formula  space group  system  method  remark  cleavage energy E$_{cl}$ [J/m^2]
HfTiS2Se2  P2/m  sheet, 1 layer  r2SCAN+D3(BJ)  -  0.4
2H graphite (C)  -  sheet, 4-layer slab  DFT (LDA)  -  0.1
Ge$_{2}$SSe  Pmc2$_{1}$  sheet, 2-layer slab  DFT-r2SCAN  doubtful: it includes the strain energy of another functional's geometry  0.2
Ga2SeS  P63mc  sheet, 3 layers  r2SCAN+D3(BJ)  -  0.3
F$_{4}$Sn  I4/mmm  sheet, 3-layer slab  r2SCAN+D3(BJ)  doubtful  0.5
BiSbSeTe2  R3m  sheet, 3 layers  MACE-MPA-0+D3(BJ) (machine-learned potential)  -  0.4
PtS$_{4}$Sn  P2/m  sheet, 2-layer slab  vdW-DF-cx  -  0.4
Sb6SSe4Te4  Cm  sheet, 1 layer  PET-MAD-S 1.6+D3(BJ) (machine-learned potential)  -  0.3
Mo$_{2}$S$_{3}$Se$_{3}$W  Cm  sheet, layer number N = 1  r2SCAN+D3(BJ)  -  0.4
GeBi2Te4  R-3m  sheet, 1 layer  rev-vdW-DF2  -  0.3
BN  P-6m2  sheet, 3-layer slab  r2SCAN+rVV10  -  0.4
Hf$_{3}$Se$_{8}$Sn  P-3m1  sheet, layer number N = 1  PBE+D3(BJ)  -  0.4
Ga$_{8}$S$_{3}$Se$_{5}$  Cm  sheet, 2-layer slab  PBE+D3(BJ)  -  0.3
3R-WS2  R3m  sheet, 1 layer  PBE+D3(BJ)  -  0.6
MoSSe  Pnma  sheet, 2-layer slab  r2SCAN+D3(BJ)  -  0.4
CdI2-type HfS$_{2}$  -  sheet, 2-layer slab  PET-OMat-S+D3(BJ) (machine-learned potential)  -  0.4
Cl$_{2}$ScY  P2/m  sheet, layer number N = 1  PBE+D3(BJ)  -  0.3
BrHfN  Pmmn  sheet, 3-layer slab  PBE+D3(BJ)  -  0.3
NbSe$_{2}$  P6$_{3}$/mmc  sheet, layer number N = 1  PBE+D3(BJ)  -  0.6
epsilon-GaTe  P-6m2  sheet, 3 layers  DFT (LDA)  -  0.2
In$_{6}$SSe$_{5}$  Cm  sheet, layer number N = 1  PBE+D3(BJ)  -  0.3
Ga2TeSe  R3m  sheet, 3 layers  r2SCAN+D3(BJ)  -  0.3
MoSeTe  Pmma  sheet, 2-layer slab  PBE+D3(BJ)  -  0.6
SnGeSe2  Pmc21  sheet, 3 layers  rev-vdW-DF2  -  0.5